Within r2SCAN+rVV10, atomic Cl adsorbed on amorphous SiO2 with 2.1 OSiMe3 and 2.1 OH per nm² (coverage 0.69 per nm²) (remark: not checked against measurements; distant slab atoms move, so it may depend on the cell's size; one small patch, and a learned potential made the glass; the surface is metastable, as it has a lower form; at best metastable, as a reacted form is lower in r2SCAN+rVV10) is found to have an adsorption energy (negative if bound) of -0.58 eV and an adsorption energy (against half a free Cl2 molecule) of 0.73 eV.
CH3CHNCH3 adsorbed on Ru(10-11) was studied in rev-vdW-DF2 (remark: this method missed its lab check), where its adsorption energy (negative if bound) equals -2.28 eV and its formation energy (against CH4(g), NH3(g) and H2(g)) equals 1.18 eV.
HI on the Si(100)-(2×1):H surface, one H on every dimer atom (coverage 0.85 per nm², intact) was studied in rev-vdW-DF2//r2SCAN+rVV10 (remark: not checked against measurements), where its adsorption energy (negative if bound) equals -0.17 eV.
Within RPBE-D3//r2SCAN+rVV10, ClF3 adsorbed on the fluorinated α-Al2O3(0001) surface with a bridging F density of 15.3 nm⁻² (coverage 0.73 per nm², intact) (remark: not checked against measurements) is found to have an adsorption energy (negative if bound) of -0.17 eV.
CO2 adsorbed on β-Si3N4(0001) with 6.0 NH2 and 6.0 NH per nm² (coverage 0.67 per nm², intact) was studied in HSE06-D3//r2SCAN+rVV10 (remark: not checked against measurements), where its adsorption energy (negative if bound) equals -0.26 eV.
Within optB88-vdW//rev-vdW-DF2, CH2CO adsorbed on Ir(111) precovered with 15.5 Zn per nm² (1.03 nm² cell) (remark: the same calculation in rev-vdW-DF2 missed its lab check on clean surfaces) is found to have an adsorption energy (negative if bound) of -0.38 eV and a change in adsorption energy from the clean surface (positive if weaker) of 1.36 eV.
Within rev-vdW-DF2//r2SCAN+rVV10, ZnEt2 adsorbed on hydroxylated monoclinic HfO2(-111), with 2.3 terminal OH and 2.3 bridging OH per nm² (coverage 0.76 per nm², intact) (remark: not checked against measurements) is found to have an adsorption energy (negative if bound) of -1.03 eV.
the SiH4 adsorption complex on clean Re(0001) (coverage 0.95 per nm², intact) was studied in vdW-DF2 (remark: the same calculation in r2SCAN+rVV10 missed its lab check; partly dissociated, with a bond stretched by over 18%), where its adsorption energy (negative if bound) equals -1.28 eV.
GaMe3 adsorbed on bare hexagonal La2O3(0001) (coverage 0.83 per nm², intact) was studied in ωB97M-V//r2SCAN+rVV10 (remark: not checked against measurements), where its adsorption energy (negative if bound) equals -1.85 eV.
Al(N(CH3)2)2Cl(ads) on RuAl(100) (Al termination) was studied in r2SCAN+rVV10//rev-vdW-DF2 (remark: the same calculation in rev-vdW-DF2 missed its lab check), where its adsorption energy (negative if bound) equals -3.37 eV and its formation energy (against Al(s), CH4(g), NH3(g), HCl(g) and H2(g)) equals -0.73 eV.
Hf(NMe2)4 adsorbed on fluorinated bixbyite In2O3(111), with 3.4 bridging F per nm² (coverage 0.56 per nm², intact) was studied in r2SCAN+rVV10 (remark: not checked against measurements; a bond of the surface opens), where its adsorption energy (negative if bound) equals -3.16 eV.
Within r2SCAN+rVV10, H2O on As-dimer-terminated GaAs(100)-(2×2) with an H coverage of one per dimer (coverage 0.78 per nm², intact) (remark: not checked against measurements) is found to have an adsorption energy (negative if bound) of -0.36 eV.
HI on Al/Ni-terminated NiAl(110) in the presence of preadsorbed oxygen (10.7 × 10¹⁴ atoms/cm²) (0.94 nm² cell) was studied in rev-vdW-DF2 (remark: this method missed its lab check on clean surfaces; the surface itself rearranges; an adsorbed state may be short-lived), where its adsorption energy (negative if bound) equals -0.37 eV.
Within rev-vdW-DF2//r2SCAN+rVV10, Ta(NtBu)(NEt2)3 adsorbed on bare Ge(100), with buckled dimers (p(2×2)) (coverage 0.39 per nm², intact) (remark: the same calculation in r2SCAN+rVV10 missed its lab check) is found to have an adsorption energy (negative if bound) of -1.44 eV.
adsorbed Al(CH3)2F on Rh(111) was studied in RPBE//rev-vdW-DF2 (remark: the same calculation in rev-vdW-DF2 missed its lab check; some starts fell apart, so it may be short-lived), where its adsorption energy (negative if bound) equals -0.71 eV and its formation energy (against Al(s), CH4(g), HF(g) and H2(g)) equals -0.67 eV.
tBuNH2 adsorbed on bare Cu(111) (coverage 1.14 per nm², intact) was studied in r2SCAN+rVV10 (remark: this method missed its lab check), where its adsorption energy (negative if bound) equals -1.10 eV.